First-principles data

crystal & space group & system & theory & remark & result & measured \\
\hline
Pd₃PtSe₄S₄ & No. 2 & - & TPSS & doubtful: it includes the strain energy of another functional's geometry & formation energy per atom -0.2 eV per atom & - \\
SnGeBi₄Te₈ & No. 12 & - & HSE06@PBE & - & computed band gap 0.7 eV & - \\
CuInAlO₄ & No. 160 & neutral O-site vacancy (VO) (next to 1 Cu and 3 In), 28 atoms per supercell & PBEsol & - & density of states N(E) averaged over approximately EF ± 0.4 eV 0.311 states/eV per atom; spin polarisation near the Fermi level -49.07 %; total spin moment ms of the cell 3.938 μ_B; largest local spin magnetic moment μ_spin 0.663 μ_B & - \\
TiTa₂Co₉ & No. 123 & - & r2SCAN & - & density of states N(E) averaged over approximately EF ± 0.4 eV 0.898 states/eV per atom & - \\
(010)-oriented BaPI surface & No. 9 & 12.7 Å thick film & PBE0@PBE & doubtful: the cells may differ in a second way, such as a distortion that only some of them made, so their differences needn't come from the stated change & computed lowest direct bandgap 1.393 eV & - \\
Al & Fm-3m & (311) surface, 8.5 Å film & LDA & - & electron work function 4.1 eV & Al (Fm-3m): work function = 4.25 eV (clean surface in vacuum) \\
(010)-oriented LiAgTa₂Te₆ surface & No. 12 & 5.5 Å thick film & PBE & doubtful: the gap is so narrow that the bands may be crossed or inverted & computed lowest direct bandgap 0.161 eV & - \\
(100)-oriented NiPdGe₂ surface & No. 31 & 3.5 Å thick film & PBEsol & - & density of states N(E) averaged over approximately EF ± 0.2 eV 0.600 states/eV per atom & - \\
ScTaO₄ & No. 119 & - & MS2 & doubtful & hole effective mass (harmonic mean over directions) 1.852 m₀ & - \\
Fe5Co4Ni & P4/mmm & - & PBEsol & - & formation energy per atom 0.0 eV per atom & - \\
CdAu₃P₆ & No. 5 & - & PBEsol & - & theoretical density 7.713 g/cm³; ⟨dNN⟩ 2.287 Å; a 5.972 Å; unit-cell parameter b 14.61 Å; c 4.730 Å; β (conventional cell) 112.0 deg & - \\
GaN & - & neutral N self-interstitial (Nᵢ), 36-atom simulation cell, N-rich chemical potentials & LDA & doubtful: it includes the strain energy of another functional's geometry & formation enthalpy 3.6 eV & - \\
K₂Pt₄Se₃S₃ & No. 8 & neutral Pt-site vacancy (VPt) (site 3 of 3), 24 atoms per supercell & RPBE & - & computed width of the largest electronic gap close to EF 0.361 eV; computed energy gap between occupied and unoccupied states 0.079 eV & - \\
rhombohedral B₄C & No. 166 & - & HSE06 & - & computed width of the largest electronic gap close to EF 2.549 eV; computed energy gap between occupied and unoccupied states 2.549 eV & band gap = 2.09 eV (boron carbide, exact stoichiometry not stated; later revised value) \\
CoCu2 & C2/m & (100) surface, 18.4 Å film & MACE-MPA-0 (machine-learned potential) & - & surface energy per unit area 1.8 J/m2 & - \\
YB₂C₂ & No. 12 & neutral C-site vacancy (VC), 30 atoms per supercell & PBE & - & density of states N(E) averaged over approximately EF ± 0.4 eV 0.180 states/eV per atom & - \\
zinc-blende InP & F-43m & (110) surface, 10.5 Å film & r2SCAN & - & E_vac − E_CBM 4.0 eV & electron affinity = 4.38 eV (single crystal, (110) face, photoelectric threshold minus gap) \\
(110)-oriented MoB-type WB surface & - & 6.6 Å thick film & r2SCAN & - & surface energy per unit area 2.4 J/m2 & - \\
Mg4SiGe & R-3m & (11-20) surface, 4.5 Å film & PBE & - & valence band maximum below the vacuum level 3.8 eV & - \\
TaNbTiVO8 & Cm & - & HSE06 & - & largest local spin magnetic moment μ_spin 1.420 μ_B & - \\
BiSbSeTe₂ & No. 11 & 2D sheet, 2L & PBE+D3(BJ) & - & cleavage energy Ecl 0.4 J/m2 & - \\
(110)-oriented Ca₄ZnO₅ surface & No. 87 & 10.6 Å thick film & rigid-ion Morse (force field) & - & surface energy per unit area 1.3 J/m2 & - \\
KBiS₂ & No. 166 & neutral S-site vacancy (VS), 28-atom supercell, referenced to the pure elements & PET-OMat-S (machine-learned potential) & - & formation enthalpy 2.3 eV & - \\
In₃Al₂GaSe₆ & - & 2D sheet & PBEsol & - & highest Γ-point phonon frequency of the simulation cell 364.7 1/cm & - \\
TiSi & Cmmm & (010) surface, 12.4 Å film & PW91 & doubtful: it includes the strain energy of another functional's geometry & surface energy per unit area 1.1 J/m2 & - \\
Bi₄SbAs₃Se₆Te₆ & No. 6 & - & PBE+D3(BJ) & - & formation energy per atom -0.2 eV per atom & - \\
(110)-oriented B2 FeRh surface & No. 221 & 17.0 Å thick film & PBE & - & density of states N(E) averaged over approximately EF ± 0.2 eV 0.951 states/eV per atom; spin polarisation near the Fermi level -72.03 %; largest local spin magnetic moment μ_spin 3.227 μ_B & - \\
As₂Sb₂Br₃Cl₃I₆ & - & 2D sheet & PBE0@PBE & doubtful & E_vac − E_CBM 3.3 eV & - \\
(010)-oriented Ga₄PAsSb₂ surface & No. 8 & 4.1 Å thick film & RPBE & - & E_vac − E_CBM 3.4 eV & - \\
CdHgTe2 & Pmc21 & (110) surface, 4.0 Å film & PBEsol+D3(BJ) & - & valence band maximum below the vacuum level 5.3 eV & - \\
Ti3HfCN3 & R3m & (11-20) surface, 6.2 Å film & r2SCAN & - & electron work function 3.4 eV & - \\
Zr₃SiO₈ & No. 65 & substitutional Nb impurity at the Zr site (NbZr) (site 2 of 2), 1 of 6 replaced & PET-OMat-S (machine-learned potential) & - & substitutional energy 2.9 eV & - \\